Computed values

When Ti2PtNiGe2 (P-4m2) is calculated with DFT (LDA), the computed Eg is 0.37 eV.
We ran HSEsol on LaHf2Ga2 (I4/mmm) and found that its computed Eg is 0.00 eV.
When RbO2Cl (Cmcm) is calculated with DFT-HSE06, the computed Eg is 4.28 eV.
We ran DFT-r2SCAN on ClI3Ti (P63mc) (at 1.5 GPa) and found that its computed Eg is 1.91 eV.
We ran r2SCANh on lanthanum yttriate (LaYO3) (Imma) and found that its computed Eg is 5.17 eV.
We ran rev-vdW-DF2 on AgNiPdSn (I-4m2) and found that its computed Eg is 0.00 eV.
We ran MN15-L on hafnium trisulphide (HfS3) (P21/m) and found that its computed Eg is 1.59 eV. Measurements on HfS3 (P21/m) find an optical gap of 2.8 eV (ZrSe3 type, optical absorption).
When BiIr2SbZr2 (P-4m2) is calculated with DFT-HSE06, the computed Eg is 1.73 eV.
We ran WC on ScGaAl2N4 (P2/m) and found that its computed Eg is 1.55 eV.
When InK2O4Sc (P2/m) (on the lattice of K2TlInO4) is calculated with evGW0@r2SCAN, the computed Eg is 4.47 eV.
When As8Ga5In3 (R3m) is calculated with PBE0-1/3+SOC, the computed Eg is 1.54 eV.
When WRuAl2 (Ama2) is calculated with vdW-DF-cx, the computed Eg is 0.00 eV.
When Rh4SbAs3Se4 (R3) is calculated with DFT-HSE06, the computed Eg is 1.34 eV.
When Cd2Sc3InO8 (R-3m) (-2.4% biaxial strain in the (0001) plane) is calculated with DFT-PBEsol, the computed Eg is 2.47 eV.
When AlB5N6 (P3m1) (+1.5% biaxial strain in the (0001) plane) is calculated with DD-RSH-CAM, the computed Eg is 5.93 eV.
When C3NZr4 (Cmmm) is calculated with HSE03+SOC, the computed Eg is 0.00 eV.
We ran TPSSh on Pb3S2Se4Sn3 (C2) (+1% biaxial strain in the (010) plane, other dimensions held) and found that its computed Eg is 0.42 eV.
We ran B1WC on CdHg2Te3 (Imm2) (on the lattice of Hg2ZnTe3) and found that its computed Eg is 0.52 eV.
When Br3I (P-1) (at 3 GPa) is calculated with r2SCAN+D3(BJ)-ATM, the computed Eg is 1.03 eV.
When copper(I) perrhenate (CuReO4) (I-4) is calculated with DFT-HSE06, the computed Eg is 3.13 eV.
When AlAuS2 (I-42d) is calculated with TM, the computed Eg is 1.07 eV.
We ran DFT-HSE06 on Cs2F4V (I4/mmm) and found that its computed Eg is 3.55 eV.
When GaInPSb (Pmm2) (on the lattice of InGaAsSb) is calculated with rev-vdW-DF2, the computed Eg is 0.00 eV.
When BiCaIO2 (I4mm) is calculated with DFT-HSE06, the computed Eg is 2.79 eV.